First-principles data

compound; space group; case; theory; remark; result; experiment
gallium aluminum oxide (Ga₇AlO₁₂); P1̄, no. 2; -; r2SCANh; -; V/N 10 Å3/atom; -
Li₁₀SiP₂S₁₂; P4₂mc, no. 105; -; a calculation of effective masses (r2SCAN on HSE06's structure, without spin-orbit coupling); -; "absolute CBM offset between spin channels 0.00 eV; energy separation to the next conduction band at the CBM 0.56 eV; minimum VB1–VB2 splitting over states near the VBM 0.00 eV; m_h* along the lightest direction 5.65 m0; highest hole effective mass in any crystal direction 5.68 m0; magnitude of the exchange splitting of the valence band edge 0.00 eV"; -
monoclinic Ba₂MgSi₂O₇; -; -; r2SCAN+U, at the ground state's structure; -; estimated energy separation from the Ce³⁺ 5d state to the conduction band minimum 1.13 eV; -
strontium niobium oxide (Sr₃Nb₂O₇); Cmcm, no. 63; -; DFT (r2SCAN); -; magnetic moment per atom 0.0 μ_B/atom; -
Cs-Sn-Bi compound Cs₂SnBi₂; Ibam, no. 72; -; r2SCAN+rVV10; -; V/N 49 Å3/atom; -
Ni₄ScSb₃O₁₂; P1, no. 1; -; r2SCAN+U+rVV10; -; "shear modulus 79 GPa; Young's modulus 200 GPa"; -
Sc-Co-Ag-Sn compound Sc₂CoAgSn₂; P3m1, no. 156; (101̄2) surface; RPBE; -; "RPBE adsorption energy of O -2.188 eV; OOH adsorption energy (RPBE) 1.90 eV; ΔE(*O) − ΔE(*OOH) (GGA-RPBE) -4.09 eV"; -
Dy-Rh-Zn compound DyRhZn; Pnma, no. 62; -; DFT (r2SCAN); -; V/N 18 Å3/atom; -
Mg-In compound MgIn₂; I4/mmm, no. 139; -; DFT (r2SCAN); -; "density ρ 5.88 g/cm3; energy relative to the most stable decomposition products 35 meV per atom; E_coh 2.24 eV/atom; D(E_F) 0.39 per eV per atom"; -
Ti₃SiC₂ MAX phase; -; -; DFT-PBEsol; -; "shear modulus 151 GPa; Young's modulus 360 GPa"; shear modulus 139 GPa, Young's modulus 339 GPa
mercury cadmium telluride (Hg₂CdTe₃); Cc, no. 9; point defect Hᵢ; a hydrogen-like model (on r2SCAN+rVV10's band mass); a hydrogen-like estimate; "trap depth of the deepest defect level, relative to the nearest band edge 0.00 eV; E_C − E_D 0.00 eV"; -
Fe-Ni-Zn compound Fe₄Ni₅Zn; Pmmm, no. 47; (001) surface; DFT (r2SCAN); on the Ni side of (001), S next to Ni, H to Fe and Ni; H₂S dissociated-state energy with the fragments next to each other (r2SCAN meta-GGA) -2.23 eV; -